Calculated properties

When In5AlN3As3 [P3m1] is calculated with HSE06, the electronic DOS in a window of about ±0.4 eV centered on the Fermi energy is 0.072 states/eV per atom.
When the iron aluminum vanadium silicide Fe6Al3VSi2 [Cmmm] (uniaxial strain ∥ [001]: +1.6%, transverse dimensions constant) is calculated with PBEsol, the electronic DOS in a window of about ±0.4 eV centered on the Fermi energy is 0.763 states/eV per atom, the strain energy Es is 3.154 meV atom⁻¹ and the uniaxial stress (+ tensile, − compressive) is 5.654 GPa.
We ran HSE06 on intermetallic CrReFeAl [Pmmm] and found that its electronic DOS in a window of about ±0.4 eV centered on the Fermi energy is 0.369 states/eV per atom.
When intermetallic Sc6Pd3LiAg2 [Immm] is calculated with HISS, the electronic DOS in a window of about ±0.4 eV centered on the Fermi energy is 0.516 states/eV per atom and the mixing energy relative to Sc2PdAg and Sc2PdLi in the Fm-3m structure is -2.038 meV atom⁻¹.
We ran AM05 on intermetallic W3Zn2CdIn6 [Fmmm] and found that its electronic DOS in a window of about ±0.4 eV centered on the Fermi energy is 0.316 states/eV per atom.
We ran r2SCAN on the hafnium tantalum nitride Hf2TaN3 [C2/m] and found that its electronic DOS in a window of about ±0.4 eV centered on the Fermi energy is 0.312 states/eV per atom.
When the molybdenum tantalum niobium carbide Mo3Ta2NbC6 [P-3m1] is calculated with rSCAN, the electronic DOS in a window of about ±0.4 eV centered on the Fermi energy is 0.447 states/eV per atom.
We ran r2SCAN+rVV10 on the hafnium scandium boride HfScB4 [P6/mmm] (1:1 superlattice) and found that its electronic DOS in a window of about ±0.4 eV centered on the Fermi energy is 0.204 states/eV per atom.